DFT results

Calculations on Cu$_{3}$Sc$_{2}$Si [No. 194] with r²SCAN yield a dip position in the reflection spectrum of 520 nm and a reflectance at the dip of 45 %.

With r2SCAN+rVV10, we obtain for inverse perovskite Pr<sub>3</sub>InN a dip position in the reflection spectrum of 470 nm and a reflectance at the dip of 50 %.

With r²SCAN, we obtain for GaTiZr [No. 194] a dip position in the reflection spectrum of 410 nm and a reflectance at the dip of 46 %.

Calculations on In$_{4}$IrS$_{2}$ [No. 12] with r2SCAN+rVV10 yield a dip position in the reflection spectrum of 550 nm and a reflectance at the dip of 33 %.

With r²SCAN, we obtain for BaMg2InSn [P4/nmm] a dip position in the reflection spectrum of 690 nm and a reflectance at the dip of 40 %.

With r2SCAN+rVV10, we obtain for La$_{3}$SrBa$_{4}$Te$_{8}$ [No. 166] a dip position in the reflection spectrum of 720 nm and a reflectance at the dip of 8 %.

With r²SCAN, we obtain for Sc$_{5}$CCl$_{8}$ [No. 12] a dip position in the reflection spectrum of 730 nm and a reflectance at the dip of 19 %.

Calculations on TiScC$_{2}$ [No. 194] with r²SCAN yield a dip position in the reflection spectrum of 420 nm and a reflectance at the dip of 30 %.